{"formula": "SrCaMn2O6", "sg": "P4/mmm", "xc": "GGA-PBEsol", "remark": "not the ground state", "volume [Å³/atom]": 10.6}